First-principles data

Within ωB97M-V//ωB97X-D3(BJ), the gas-phase dissociative ionization e⁻ + MnO → Mn + O⁺ + 2 e⁻ (remark: not checked against measurements) is found to have an Eth (thermochemical, 0 K) of 17.29 eV.
Within B2GP-PLYP-D3(BJ)//ωB97X-D3(BJ), the loss of H⁻ from VH3 on gas-phase electron attachment to leave neutral VH2 (remark: not checked against measurements) is found to have an Eth (thermochemical, 0 K) of 1.62 eV.
Within r2SCAN-D4//ωB97X-D3(BJ), the gas-phase ion-pair formation e⁻ + InMe(NH2) → In(NH2)⁺ + CH3⁻ + e⁻ (remark: not checked against measurements) is found to have an Eth (thermochemical, 0 K) of 8.74 eV.
Within r2SCAN-D4//ωB97X-D3(BJ), the gas-phase dissociative ionization e⁻ + GeMe2(vinyl) → GeMe(vinyl)⁺ + CH3 + 2 e⁻ (remark: not checked against measurements) is found to have an Eth (thermochemical, 0 K) of 9.71 eV.